First-principles data

Task: estimate the r2SCAN+rVV10 result for Al4BrLiSb4 [Pmn2_1, No. 31].
Answer: formation energy from the elements -0.47 eV/atom

Task: estimate the r²SCAN result for GeMg31O40Zn8 [P4/m, No. 83].
Answer: formation energy from the elements -2.61 eV/atom

Q: What does r2SCAN+rVV10 give for BeCdSe2 [Pna2_1, No. 33]?
A: The formation energy from the elements is -0.81 eV/atom.

Q: What does HSEsol give for Ca4CdO5 [I4/m, No. 87]?
A: The formation energy from the elements is -2.71 eV/atom.

Q: What does r²SCAN give for NiTi2S4 [P2/m]?
A: The formation energy from the elements is -1.32 eV/atom.

Task: estimate the r2SCAN+D4 result for LaSiC6 [P-1].
Answer: formation energy from the elements -0.21 eV/atom

Q: What does r²SCAN give for Hf4In4Nb2Pt6SbSn [C2, No. 5]?
A: The formation energy from the elements is -0.85 eV/atom.

Q: What does r2SCAN+rVV10 give for CaSi2Te6Y [P312, No. 149]?
A: The formation energy from the elements is -0.78 eV/atom.

Task: estimate the r²SCAN result for Ag3GaSc4 [P4/mmm, No. 123].
Answer: formation energy from the elements -0.38 eV/atom

Q: What does r²SCAN give for Cu3Sc [Pmmn, No. 59]?
A: The formation energy from the elements is -0.19 eV/atom.

Q: What does r²SCAN give for Nb15MnC16 [Im-3m]?
A: The formation energy from the elements is -0.57 eV/atom.

Q: What does r2SCAN+rVV10 give for lithium thioindate (LiInS2) [Pna2_1, No. 33]?
A: The formation energy from the elements is -1.12 eV/atom.

Q: What does r2SCAN+U give for Fe3O12P3Sr [Imma, No. 74]?
A: The formation energy from the elements is -2.45 eV/atom.

Task: estimate the r²SCAN result for B4Si2Ta3 [Immm, No. 71].
Answer: formation energy from the elements -0.59 eV/atom

Q: What does r²SCAN give for AlCu3Lu3Si2 [Cmc2_1, No. 36]?
A: The formation energy from the elements is -0.59 eV/atom.

Q: What does r²SCAN give for Mg2O6PbZr [R3, No. 146]?
A: The formation energy from the elements is -2.55 eV/atom.

Q: What does PBEsol give for C2GaSbZr3 [R3m, No. 160]?
A: The formation energy from the elements is -0.74 eV/atom.

Task: estimate the r2SCAN+rVV10 result for BHfIn [P-3m1, No. 164].
Answer: formation energy from the elements -0.60 eV/atom

Q: What does HSE06 give for O8Ti3Zn2 [P1, No. 1]?
A: The formation energy from the elements is -2.68 eV/atom.

Task: estimate the HSE06 result for CdO6Pa2 [P-31m, No. 162].
Answer: formation energy from the elements -3.04 eV/atom

Task: estimate the r2SCAN+D4 result for Al2GeSe4 [P-3m1].
Answer: formation energy from the elements -0.70 eV/atom

Q: What does r2SCAN+rVV10 give for RbAl6O2N5 [P-4m2]?
A: The formation energy from the elements is -1.93 eV/atom.

Task: estimate the HSE06 result for BaO16Ta6 [Amm2, No. 38].
Answer: formation energy from the elements -3.00 eV/atom

Q: What does r²SCAN give for Lu3N4Y [P6_3/mmc, No. 194]?
A: The formation energy from the elements is -1.92 eV/atom.